Simulation summary

Task: estimate the r²SCAN result for an unsupported nanowire of diameter 0.46 nm with its axis along [101̄0], made of TaN (tantalum mononitride) (#187) (8 atoms per unit cell, composition Ta₄N₄).
Answer: broken-bond fraction of the ideal bulk-truncated structure (bulk bonds ≤ 2.67 Å) 50 % and proportion of under-coordinated atoms in the unrelaxed, as-cut geometry 100 %